Crystal  Symmetry  Case  Functional  Remark  Result
gaseous AlMe(OtBu)  -  name: (tert-butoxo)(methyl)aluminium  binary-encounter-Bethe (BEB) theory on G0W0 levels//ωB97X-D3(BJ)  not checked against measurements  electron-impact ionization rate constant (Maxwellian EEDF, T_e = 2 eV) 7.4e-16 m³/s; electron-impact ionization rate constant (Maxwellian EEDF, T_e = 3 eV) 4.9e-15 m³/s; electron-impact ionization rate constant (Maxwellian EEDF, T_e = 5 eV) 2.9e-14 m³/s; electron-impact ionization rate constant (Maxwellian EEDF, T_e = 10 eV) 1.4e-13 m³/s
baddeleyite-type hafnium dioxide  -  phosphorus replacing oxygen (P_{O}), threefold O site, charge +1, P relaxed off the site, like an interstitial beside a vacancy  DFT (PBEsol)  -  distance r(P–O) to the 2nd nearest of the O atoms adjacent to P or to its site before relaxation 2.56 Å; P–O bond-stretching force constant k (2nd closest O among the neighbours of P and of its original site) 1.0 eV/Å²; interatomic distance from P to its 3rd nearest O among the neighbours of P and of its original site 3.06 Å; P–O bond-stretching force constant (3rd closest O atom among the neighbours of P and of its original site) 1.4 eV/Å²; d(P–O) for the 4th closest O atom among the neighbours of P and of its initial site 3.19 Å; stretching constant k(P–O) for the 4th nearest O among atoms neighboring P or its starting site 0.7 eV/Å²
clean TiN(100) surface  -  ordered monolayer of the thiol C6H5F9S (R-SH → RS* + ½ H2, R = 1H,1H,2H,2H-perfluorohexyl)  rev-vdW-DF2  this kind of calculation missed its lab check  most stable coverage by energy per molecule (among 2.8, 3.2 and 3.74) 2.80 molecules/nm²
CH3CH2CCHCHCHCH adsorbed on Co/Si-terminated CoSi2(110)  -  -  optB88-vdW//rev-vdW-DF2  the same calculation in rev-vdW-DF2 missed its lab check  formation energy relative to CH4(g) and H2(g) 6.16 eV
diamond(111) fully terminated by H, one H per top-layer C atom  -  ordered monolayer of the alkyne C20H38 (C-H* + R-C≡CH → C-CH=CHR*, R = octadecyl), 4.56 molecules per nm², 1 per cell  BEEF-vdW on rev-vdW-DF2 geometries  this kind of calculation missed its lab check; such changes were mostly too negative  change in work function after coating, taken as the vacuum-level step with band bending neglected -0.48 eV
Al(CH3CH(CH2)CH3)3(ads) → Al(CH3CH(CH2)CH3)2(ads) + CH3CH(CH2)CH3(ads) on NiAl(110) (Al/Ni termination) precovered with 1.8 PF3 per nm²  -  1.64 nm² cell  harmonic transition-state theory on rev-vdW-DF2  this method missed its lab check on clean surfaces' barriers; an adsorbed state may be short-lived; the saddle has no imaginary mode on a rigid slab; may be too fast, as any rise to the separated fragments isn't counted  log10 of the forward rate coefficient in s⁻¹ at 200 °C 10.0; log10 of the forward rate coefficient in s⁻¹ at 300 °C 10.4; log10 of the forward rate coefficient in s⁻¹ at 400 °C 10.7
hydroxylated α-cristobalite SiO2(101) (single silanols, 4.9 OH/nm²)  -  C atom (bonded to 2 H, N and C; one of 6 alike) of intact adsorbed Al(NEt2)3, coverage 0.61 per nm²  PBEsol ΔSCF on r²SCAN+rVV10 geometries  its lab check passed, but had no case like this; at best metastable, as a reacted form is lower  C 1s BE (vs. E_vac of the adsorbate-free surface, one-point calibration to experiment) 290.77 eV
OsAl  #221  vacancy-mediated silicon diffusion, starting from Si on Os's site and a vacancy of Os, whose lowest pair has Si moved to Al's site  DFT (r2SCAN)  -  Q_B(Si, TS) from Bader charge analysis 1.27 e; μ(Si) at the transition state 0 μB; defect relaxation volume in the saddle-point configuration 3.6 Å^3; shortest Si-Os interatomic distance at the saddle point 2.32 Å; shortest Si-Al interatomic distance at the saddle point 2.73 Å
Si(OEt)4 adsorbed on GaN(0001), with OH on three in four of the top Ga atoms and H2O on the rest  -  coverage 0.95 per nm², intact  r²SCAN+rVV10  the slab has an unscreened polarization field; the surface is metastable, as it has a lower form  E_def,surf 0.39 eV; E(adsorbate in adsorbed geometry) − E(relaxed free adsorbate) 0.21 eV; interaction energy of the strained adsorbate and surface in the distortion/interaction analysis -1.63 eV; nonlocal correlation contribution to the adsorption energy (dispersion) -0.70 eV
zinc blende gallium(III) phosphide  -  palladium replacing gallium (Pd_{Ga}), charge 0, spin 3/2, about Td symmetry, nucleus: Ga with 4 P at 2.36 to 2.37 Å, 3.84 Å from the atom with the most spin, mean of 12 alike  hybrid DFT (HSE06)  the ground state is unsure; the isotropic part lacks core polarization  principal value of A(⁶⁹Ga) closest to zero 3.03 MHz; ⁶⁹Ga principal hyperfine coupling constant (second largest in magnitude) 3.44 MHz; ⁶⁹Ga principal hyperfine coupling constant (largest in magnitude) 8.60 MHz
gaseous Zr(CH3CH(CH3)O)F3  -  -  ωB97X-D3(BJ)  -  permanent electric dipole moment (μ) 3.45 D
amorphous indium gallium zinc oxide with an atomic ratio of In:Ga:Zn = 3:2:1  -  In atom (bonded to 5 O; to 6 O without the defect; 3.09 Å from the defect) at interstitial H (charge -1; as a hydroxyl; nearest metals Ga at 2.3 Å, Ga at 2.5 Å, In at 2.6 Å, In at 3.1 Å and In at 3.2 Å)  DFT (r2SCAN)  such values missed their lab check, which had only other elements; a learned potential made the glass; metals trap two of the electrons, and in HSE06 such forms are almost never as stable as charge +1; includes a lasting rearrangement of the glass  ¹¹⁵In NMR quadrupolar coupling parameter C_Q -347 MHz; electric field gradient asymmetry parameter 0.60
zincite (zinc(II) oxide)  -  osmium replacing zinc (Os_{Zn}), charge +1, spin 3/2, about Cs symmetry, nucleus: Os with 5 O at 1.96 to 2.25 Å, part of the defect and with the most spin  PBEsol on HSE06 geometries  transition-metal guests' couplings missed their lab check; the ground state is unsure; much of the isotropic part may be the PAW potential's error; the PAW potential made test molecules' isotropic parts too large; the orbital term is left out, and may be large; the isotropic part lacks core polarization  ¹⁸⁹Os HFC constant a_iso 139 MHz
pristine β-Si3N4(0001)  -  C atom (bonded to 3 H and N; one of 6 alike) of intact adsorbed HfCp(NMe2)3, coverage 0.67 per nm²  PBEsol ΔSCF on r²SCAN+rVV10 geometries  its lab check passed, but had no case like this; the surface is metastable, as it has a lower form; partly dissociated, with a bond stretched by over 18%; at best metastable, as a reacted form is lower  C 1s BE (vs. E_vac of the adsorbate-free surface, one-point calibration to experiment) 291.15 eV
activated complex in the gas-phase protolytic reaction between WHCl5 and H2 that yields WH2Cl4 and HCl  -  singlet path  ωB97X-D3(BJ)  -  interatomic distance R(H-Cl) of the incipient bond 1.50 Å; Mayer bond order of the forming H-Cl bond 0.52
intermediate in the aqueous cleavage of the Si-O bond of SiH(CH3)2-OSiH3 (a cluster model of a silylated oxide or low-k film) by HF  -  3 further explicit waters, etchant at 1 mol/L, associative path; at this point: adduct  B3LYP-D4/C-PCM  -  d(Si–O) for the bond to the leaving group 1.847 Å; Si-F bond length (entering group) 1.906 Å; angle between the newly bound group and the leaving group at the reaction center 169 degrees